Calculated properties

Q: What does LDA give for AlVO2Se2 [P-6m2] (at 2 GPa)?
A: The net magnetic moment is 0.06 μB/atom.

Q: What does PET-OMAD-S+D3(BJ) (machine-learned potential) give for B6P [No. 166] (+1% strain applied along the [0001] axis)?
A: The volume is 8.6 Å³/atom.

Task: estimate the PBE result for RuAs4 [No. 14].
Answer: lattice constant a 5.084 Å, lattice constant b 5.092 Å, lattice constant c 7.570 Å, density 6.892 g/cm³, mean distance to the nearest neighbour 2.455 Å and β of the conventional cell 99.80 °

Q: What does vdW-DF-cx give for Pt3Ni3Sn2 [No. 115] (-2.4% strain applied along the [110] axis) (remark: doubtful)?
A: The density of states within about 0.2 eV of the Fermi level is 0.388 states/eV per atom.